Computed values

At the r2SCAN-L level, trigonal Cu₇Ni₅ [P3m1] shows a density of states N(E) averaged over approximately EF ± 0.4 eV of 0.829 states/eV per atom, a spin polarization near the Fermi level of -43.79 % and a maximum site-projected spin moment of 0.538 Bohr magnetons. At the PBEsol level, cubic MgPtZn [F4̄3m] shows an elastic constant C11 of 125.0 GPa and an elastic constant C12 of 78.49 GPa.